Task: estimate the SevenNet-0 (machine-learned potential) result for Cd2BiSbO6 (R-3).
Answer: B0 113 GPa